First-principles data

* tetragonal GaSc2N3 (I4/mmm, tetragonal): PBEsol unit cell dimension a 3.121 Å, c 13.14 Å, ρ 5.233 g/cm^3, avg. NN distance r_NN 2.151 Å, minimum nearest-neighbour distance 2.146 Å
* tetragonal Sn5Li2 (P4/mbm, tetragonal), bismuth-for-tin substitution (BiSn) (site 2 of 2), 5% Bi: LAK (remark: doubtful) average DOS within approximately ±0.4 eV of the Fermi level 0.380 states/eV per atom
* CdZn5Se6 (P3m1): LDA bulk modulus 68 GPa
* tetragonal ZrTiO4 (zirconium titanate) (I-4m2, tetragonal), (100) surface plane, 5.9 Å film: PBEsol E_vac − E_CBM 4.12 eV
* rutile germanium dioxide (P42/mnm, tetragonal), (100) surface plane, 6.6 Å film: RPBE valence band maximum below the vacuum level 8.33 eV
* tetragonal Zn2MgCdSe4 (P-42m, tetragonal): PET-OMat-S (machine-learned potential) volume per atom 25.9 Å3/atom
* In3P2As (I-4m2), S substituting for As, 1 in 5: PBEsol unit cell dimension a 4.205 Å, c 17.93 Å, mean distance between the dopant and its 4 nearest neighbours 2.629 Å, change in average atomic volume 0.394 %
* orthorhombic NbTa2CN2 (Amm2, orthorhombic), (010) surface plane, 4.6 Å film: PBE avg. NN distance r_NN 2.011 Å, separation of the film's two opposite outermost atomic planes 3.714 Å, minimum nearest-neighbour distance 1.975 Å
* orthorhombic Hf4CN (Cmmm, orthorhombic), vanadium-for-hafnium substitution (next to 1 C and 2 N), 12.5% V: r²SCAN average DOS within approximately ±0.4 eV of the Fermi level 0.423 states/eV per atom
* B19′ TiNi, (010) surface plane, 7.9 Å film: PBEsol theoretical energy gap 0.00 eV; vs expt.: bulk TiNi (martensite, P21/m): band gap 0 eV (metallic, no gap)
* trigonal MoWTa (P3m1, trigonal), (11-20) surface plane, 9.1 Å film: rev-vdW-DF2 (remark: doubtful: it includes the strain energy of another functional's geometry) γ_surf 3.25 J/m2
* monoclinic ZrHfS2Te2 (Pm, monoclinic), arsenic-for-sulfur substitution (AsS) (site 2 of 4), 25% As: optB88-vdW average DOS within approximately ±0.4 eV of the Fermi level 0.304 states/eV per atom
* monoclinic GeSiO4 (P21/c, monoclinic): PBE minimum nearest-neighbour distance 1.768 Å
* 2H-SiC (P63mc), (10-10) surface, 5.3 Å film, hydrogen-capped: PBEsol γ (relative to bulk and molecular H2) -0.014 J/m2
* tetragonal NiCo2Si6 (I4/mmm, tetragonal): PBEsol (remark: doubtful: it includes the strain energy of another functional's geometry) formation energy from the elements -0.51 eV per atom
* orthorhombic Al4TaTi (Amm2, orthorhombic): PBEsol average DOS within approximately ±0.2 eV of the Fermi level 0.417 states/eV per atom